Relaxed structures from a DFT study of these cases:
- a (110) superlattice of perovskite CaTiO3 and CaHfO3; 1 and 1 cation planes in turn, stress-free
- perovskite CaHfO3; stress-free

They can include metastable forms, forms that only their symmetry keeps from distorting, and reference structures, such as a clean host or a free molecule. Many lattices were held, and may come from another functional. Learned potentials proposed many of the starting structures, and made any amorphous part.

A crystal, started in the perovskite structure (Ca2HfTiO6), loosely relaxed in PBEsol with the lattice free:
{"group": "P2_1", "cell": {"a": 7.761, "b": 7.739, "c": 7.921, "beta": 91.74}, "sites": [["Ca", "2a", 0.02, 0.0002, 0.9671], ["Ca", "2a", 0.0331, 0.0018, 0.4834], ["Ca", "2a", 0.4701, 0.4915, 0.0217], ["Ca", "2a", 0.4747, 0.4909, 0.5285], ["Hf", "2a", 0.2495, 0.7483, 0.7502], ["Hf", "2a", 0.2499, 0.7505, 0.2498], ["O", "2a", 0.0065, 0.202, 0.6992], ["O", "2a", 0.0097, 0.3008, 0.2951], ["O", "2a", 0.1866, 0.0076, 0.2145], ["O", "2a", 0.199, 0.699, 0.999], ["O", "2a", 0.2023, 0.3008, 0.9881], ["O", "2a", 0.2175, 0.4921, 0.6821], ["O", "2a", 0.2807, 0.008, 0.8084], ["O", "2a", 0.2984, 0.8012, 0.5013], ["O", "2a", 0.3005, 0.201, 0.4886], ["O", "2a", 0.3121, 0.4914, 0.2772], ["O", "2a", 0.4923, 0.2008, 0.1945], ["O", "2a", 0.4923, 0.2995, 0.7924], ["Ti", "2a", 0.2452, 0.2551, 0.7676], ["Ti", "2a", 0.2549, 0.2454, 0.2659]]}

A crystal, started in the perovskite structure (Ca2HfTiO6), loosely relaxed in PBEsol with the lattice free:
{"group": "Pc", "cell": {"a": 7.759, "b": 7.742, "c": 10.923, "beta": 133.55}, "sites": [["Ca", "2a", 0.0488, 0.4952, 0.5165], ["Ca", "2a", 0.4481, 0.0026, 0.4694], ["Ca", "2a", 0.5542, 0.4934, 0.0303], ["Ca", "2a", 0.9473, 0.0051, 0.9778], ["Hf", "2a", 0.4958, 0.2482, 0.2451], ["Hf", "2a", 0.9958, 0.2487, 0.7448], ["O", "2a", 0.0268, 0.0093, 0.3066], ["O", "2a", 0.1897, 0.2027, 0.1955], ["O", "2a", 0.202, 0.2015, 0.6917], ["O", "2a", 0.2861, 0.303, 0.4855], ["O", "2a", 0.2949, 0.2985, 0.9932], ["O", "2a", 0.4639, 0.4931, 0.7754], ["O", "2a", 0.5268, 0.009, 0.713], ["O", "2a", 0.6883, 0.2036, 0.9862], ["O", "2a", 0.698, 0.196, 0.4955], ["O", "2a", 0.7846, 0.3015, 0.7919], ["O", "2a", 0.798, 0.2997, 0.2893], ["O", "2a", 0.9634, 0.4934, 0.1803], ["Ti", "2a", 0.0216, 0.257, 0.2653], ["Ti", "2a", 0.5097, 0.2492, 0.7634]]}

A crystal, started in the perovskite structure (Ca2HfTiO6), relaxed in r2SCAN+rVV10 with the lattice free:
{"group": "P2_1/c", "cell": {"a": 7.771, "b": 7.899, "c": 10.846, "beta": 134.24}, "sites": [["Ca", "4e", 0.0445, 0.7434, 0.0321], ["Ca", "4e", 0.4476, 0.2423, 0.9802], ["Hf", "4e", 0.4984, 0.5018, 0.7511], ["O", "4e", 0.0285, 0.2361, 0.2156], ["O", "4e", 0.1988, 0.0459, 0.4921], ["O", "4e", 0.2016, 0.0571, 0.9945], ["O", "4e", 0.2845, 0.5604, 0.7935], ["O", "4e", 0.2868, 0.5404, 0.2956], ["O", "4e", 0.4679, 0.7486, 0.185], ["Ti", "4e", 0.0015, 0.0139, 0.2448]]}

A crystal, started in the perovskite structure (Ca2HfTiO6), relaxed in LDA with the lattice free:
{"group": "P2_1/c", "cell": {"a": 7.692, "b": 7.807, "c": 10.717, "beta": 134.13}, "sites": [["Ca", "4e", 0.0474, 0.7428, 0.0341], ["Ca", "4e", 0.4439, 0.2413, 0.979], ["Hf", "4e", 0.4979, 0.5021, 0.7511], ["O", "4e", 0.0304, 0.2369, 0.215], ["O", "4e", 0.1976, 0.048, 0.4917], ["O", "4e", 0.2005, 0.0599, 0.9945], ["O", "4e", 0.2846, 0.5643, 0.7942], ["O", "4e", 0.2879, 0.5413, 0.297], ["O", "4e", 0.4645, 0.7484, 0.1808], ["Ti", "4e", 0.0015, 0.0129, 0.2447]]}

A crystal, started in the perovskite structure (Ca2HfTiO6), relaxed in PBEsol with the lattice free:
{"group": "P2_1", "cell": {"a": 5.417, "b": 7.895, "c": 5.567, "beta": 90.05}, "sites": [["Ca", "2a", 0.0132, 0.008, 0.9466], ["Ca", "2a", 0.4779, 0.0064, 0.4551], ["Hf", "2a", 0.4989, 0.7529, 0.9978], ["O", "2a", 0.0992, 0.4927, 0.4715], ["O", "2a", 0.1948, 0.8002, 0.2116], ["O", "2a", 0.1992, 0.1975, 0.2177], ["O", "2a", 0.2842, 0.1969, 0.7042], ["O", "2a", 0.286, 0.8031, 0.6972], ["O", "2a", 0.4002, 0.5015, 0.9664], ["Ti", "2a", 0.0104, 0.2715, 0.5008]]}
